DFT results

* TiCo<sub>5</sub> (space group No. 65), (100) surface, 3.5 Å thick layer: r2SCAN+SOC (remark: doubtful) surface energy γ 2.37 J/m^2
* Nb<sub>4</sub>V<sub>2</sub>Mo<sub>3</sub> (space group No. 164), (11-20) surface, 9.0 Å thick layer: TM (remark: doubtful: it includes the strain energy of another functional's geometry) surface energy γ 2.86 J/m^2
* VWSn (space group I4/mmm), (101) surface, 6.2 Å film: r2SCAN surface energy γ 2.17 J/m^2
* TaAu<sub>5</sub> (space group No. 38), (010) surface, 7.0 Å thick layer: r2SCAN surface energy γ 1.19 J/m^2
* RhZn (space group Pm-3m), (110) surface, 6.3 Å film: r2SCAN+SOC surface energy γ 1.91 J/m^2
* Zr<sub>2</sub>TiGa<sub>2</sub> (space group No. 127), (101) surface, 11.6 Å thick layer: HISS (remark: doubtful: it includes the strain energy of another functional's geometry) surface energy γ 2.16 J/m^2
* LiLa<sub>2</sub>O<sub>3</sub>H (space group No. 71), (010) surface, 9.3 Å thick layer: HSE06 surface energy γ 1.02 J/m^2
* InGaP2 (space group P3m1), (11-20) surface, 4.0 Å film: PBEsol surface energy γ 0.55 J/m^2
* InAlS2 (space group Ima2), (010) surface, 9.0 Å film: r2SCAN surface energy γ 0.28 J/m^2
* Cd4HgS4Te (space group Imm2), (100) surface, 8.5 Å film: r2SCAN surface energy γ 0.34 J/m^2
* Ge3SiC4 (space group Cm), (010) surface, 6.5 Å film: MACE-MPA-0 (machine-learned potential) surface energy γ 0.50 J/m^2
* LaPdAg<sub>2</sub>In<sub>4</sub> (space group No. 166), (10-10) surface, 5.4 Å thick layer: MACE-MPA-0 (machine-learned potential) surface energy γ 0.62 J/m^2
* Pt3Cu4 (space group C2/m), (100) surface, 15.6 Å film: PBEsol surface energy γ 1.97 J/m^2
* Sc<sub>3</sub>CoGa<sub>3</sub>Sn<sub>2</sub> (space group No. 189), (10-10) surface, 18.0 Å thick layer: r2SCAN-L (remark: doubtful: it includes the strain energy of another functional's geometry) surface energy γ 0.79 J/m^2
* Hf2In5 (space group P4/mbm), (100) surface, 10.2 Å film: MACE-MPA-0 (machine-learned potential) surface energy γ 1.01 J/m^2
* Ba<sub>2</sub>HgO<sub>2</sub>Br<sub>2</sub> (space group No. 12), (010) surface, 10.6 Å thick layer: mBEEF (remark: doubtful: it includes the strain energy of another functional's geometry) surface energy γ 0.44 J/m^2